DFT results

- YbCr2Si2 (I4/mmm): OFR2 (remark: 4f moments left out) density of states N(E) averaged over approximately EF ± 0.2 eV 0.710 states/eV per atom, spin polarisation near the Fermi level 20.98 %, maximum atom-resolved spin moment 0.121 μ_B
- Sn4ZrS10 (C2/m): HSE06+D3(BJ) (remark: doubtful: it includes the strain energy of another functional's geometry) E_form -0.81 eV atom⁻¹
- In3Y9O2 (P-3m1), Cd(In) center (site 1 of 2), site fraction 1/6: r2SCAN+SOC density of states N(E) averaged over approximately EF ± 0.4 eV 0.772 states/eV per atom
- Sc6AlGaO (F-43m): WC density of states N(E) averaged over approximately EF ± 0.4 eV 0.966 states/eV per atom, excess enthalpy over a mechanical mixture of Fm-3m Sc6Ga2O and Fm-3m Sc6Al2O 1.087 meV atom⁻¹
- CaSb2S4 (P1), S(i)^{0} center, supercell of 28 atoms: DFT-PBEsol maximum host-atom displacement Δr_max 1.540 angstrom
- Ni2HfB2(100) surface (I4/mmm), film thickness 5.1 Å: DFT-PBEsol density of states N(E) averaged over approximately EF ± 0.2 eV 0.865 states/eV per atom
- Sr3SSe2(010) surface (Immm), film thickness 6.1 Å: v2-sregTM conduction band minimum below the vacuum level 1.99 eV
- Ga2Rh2Sr(010) surface (Fddd), film thickness 10.5 Å: DFT-PBEsol calculated band-gap energy 0.00 eV